First-principles data

Formula; Symmetry; System; Theory; Nearest-neighbour Nb–O distance, charge state -1 [Å]; Displacement of Nb from the lattice site in charge state -1 [Å]
ZrO2; Pca21; Nb on Zr's site; r²SCAN; 2.11; 0.05
HfO2; P42/nmc; Nb on Hf's site; r²SCAN; 2.14; 0.00